Simulation summary

Calculations on an Al atom occupying a Ga lattice site (Al_{Ga}) (site 2 of 5) in Rh₃Ga₅ (No. 2) (1 in every 20 substituted) with r2SCAN yield a lattice constant a of 4.964 Å, a lattice parameter b of 6.649 Å, a lattice parameter c of 7.889 Å, an average bond length at the dopant site (7 nearest neighbors) of 2.573 Å and a change in average atomic volume of -0.149 %.

Calculations on a vanadium atom occupying a Sn lattice site (site 3 of 3) in Bi₂Sn₃As₆ (No. 8) (1 in every 9 substituted) with PBEsol yield a density of states within about 0.4 eV of the Fermi energy of 0.423 states/eV per atom, a spin polarisation near the Fermi level of 24.18 %, a total magnetization of the cell of 2.568 μ_B and a largest local magnetic moment (spin contribution) of 2.192 μ_B.

With HSE06, we obtain for SrY₂F₈ (No. 5) a shortest interatomic distance of 2.187 Å.

With r2SCAN, we obtain for PuSe (No. 225) a density of states within about 0.4 eV of the Fermi energy of 1.200 states/eV per atom, a spin polarisation near the Fermi level of 80.58 % and a largest local magnetic moment (spin contribution) of 5.222 μ_B.

With HSE06+D3(BJ), we obtain for an ultrathin sheet of SbTeCl (No. 156) (1 layer thick) an average electron effective mass of 0.15 m0.

Calculations on Na₂AlF₅ (No. 12) with N12-SX yield a calculated band-gap energy of 8.9 eV.

With HISS, we obtain for the (1 1 0) surface plane of ZrTiCoPd (No. 99) (thickness t = 6.3 Å) a work function φ of 3.7 eV.

With r2SCAN, we obtain for a vanadium atom occupying a Mn lattice site in Hf₂MnFeIr₂Al₂ (No. 115) (1 in every 4 substituted) a lattice constant a of 4.387 Å, a lattice parameter c of 6.374 Å, an average bond length at the dopant site (8 nearest neighbors) of 2.744 Å and a change in average atomic volume of -0.034 %.

With HSE06, we obtain for ScGa₁₁Ge₆O₃₀ (No. 1) a calculated band-gap energy of 4.6 eV.

Calculations on Ru₃Ir₂Cu₂Al₃ (No. 2) with r2SCAN+SOC yield a density of states within about 0.4 eV of the Fermi energy of 0.842 states/eV per atom.

Calculations on the (1 0 0) surface plane of ordered InP₀.₂As₀.₄Sb₀.₄ (No. 44) (thickness t = 4.4 Å) with PET-OMat-S (machine-learned potential) yield a γ_surf of 0.3 J m⁻².

With r2SCAN, we obtain for a Hg atom occupying an Al lattice site (Hg_{Al}) (site 8 of 15) in Co₄Al₁₃ (No. 58) (1 in every 78 substituted) a density of states within about 0.4 eV of the Fermi energy of 0.290 states/eV per atom.

With MVS, we obtain for the (001) surface of Ni8Sb (I4/mmm) (3.6 Å film) a work function φ of 4.7 eV.

With PET-OMat-S (machine-learned potential), we obtain for the (1 1 1) surface plane of MgPt₃ (No. 221) (thickness t = 9.0 Å) a γ_surf of 1.4 J m⁻².

With AM05, we obtain for SrCaPt6Ga4 (P6/mmm) an E_f of -0.9 eV atom⁻¹.

With r2SCAN, we obtain for a neutral Sr-site vacancy (V_{Sr}) in SrAgCuGe₂ (No. 119) (supercell size: 25 atoms, reference: pure elements) an E_f of 4.0 eV.

Calculations on the (0 0 1) surface plane of Ni₅Ga₆ (No. 71) (thickness t = 17.8 Å) with GAM (remark: doubtful: it includes the strain energy of another functional's geometry) yield a γ_surf of 1.5 J m⁻².

With r2SCAN+SOC, we obtain for a neutral Nb antisite on the Zn site (Nb_{Zn}) in NbRh₂Zn (No. 139) (32 atoms per supercell) a density of states within about 0.4 eV of the Fermi energy of 0.433 states/eV per atom.

Calculations on a Ru atom occupying a Ni lattice site (Ru_{Ni}) in BaNiO₃ (No. 186) (1 in every 6 substituted) with HSE06 yield a calculated HOMO-LUMO energy gap ΔE_HL of 1.165 eV, a total magnetization of the cell of 2 μ_B and a largest local magnetic moment (spin contribution) of 1.643 μ_B.

With PBEsol, we obtain for a neutral Hg antisite on the Rb site (Hg_{Rb}) in Rb₂PdHg₂Cl₈ (No. 12) (supercell size: 26 atoms, reference: pure elements) an E_f of 4.3 eV.

Calculations on the (110) surface of TaWSi4 (P4/mmm) (9.1 Å film) with MS0 yield a density of states within about 0.2 eV of the Fermi energy of 0.589 states/eV per atom.

With optB88-vdW, we obtain for the (010) surface of LaY4P5 (Immm) (11.4 Å film) (remark: doubtful: it includes the strain energy of another functional's geometry) a γ_surf of 0.9 J m⁻².

Calculations on the (0 0 1) surface plane of Ti₂RhS₄ (No. 12) (thickness t = 10.4 Å) with r2SCAN-L yield a calculated band-gap energy of 0.0 eV.

Calculations on a neutral Ge vacancy in Na2TiGeO5 (P4/nmm) (36-atom cell) with AM05+SOC yield a total magnetization of the cell of 4 μ_B, a largest local magnetic moment (spin contribution) of 0.756 μ_B and a maximum magnitude of the site-projected orbital moment of 0.002 μ_B.

Calculations on a Se atom occupying a S lattice site (Se_{S}) (site 1 of 2) in Sc₄SiS₃ (No. 139) (1 in every 12 substituted) with PET-OMAD-S (machine-learned potential) yield a substitutional energy of 0.6 eV.

With LDA, we obtain for a Bi atom occupying a Si lattice site (Bi_{Si}) in wurtzite-stannite MgCu₂SiSe₄ (1 in every 4 substituted) a calculated largest gap near E_F of 0.786 eV and a calculated HOMO-LUMO energy gap ΔE_HL of 0.000 eV.

With PBEsol, we obtain for a neutral Si-site vacancy (V_{Si}) in quartz (SiO₂) (No. 152) (supercell size: 27 atoms, chemical potential limit: O-rich) an E_f of 7.7 eV.

Calculations on the (11-20) surface plane of ordered BaAgAs₀.₅Sb₀.₅ (No. 187) (thickness t = 9.4 Å) with HISS yield a calculated minimum direct band gap of 1.205 eV.

Calculations on the (10-10) surface plane of CsVMo₂O₈ (No. 164) (thickness t = 4.9 Å) with PBEsol+SOC (remark: doubtful: it includes the strain energy of another functional's geometry) yield a γ_surf of 1.4 J m⁻².

Calculations on the (1 1 0) surface plane of Zr₃S (No. 82) (thickness t = 15.2 Å) with mBEEF yield a work function φ of 3.2 eV.

With PBEsol, we obtain for the (1 0 0) surface plane of Cs₂SnCl₄Br₂ (No. 139) (thickness t = 3.8 Å) an ionisation energy of 6.7 eV.

With PBEsol+D3(BJ), we obtain for the (1 0 0) surface plane of BaMg₂AuAg (No. 107) (thickness t = 8.9 Å) (remark: doubtful: it includes the strain energy of another functional's geometry) a γ_surf of 1.1 J m⁻².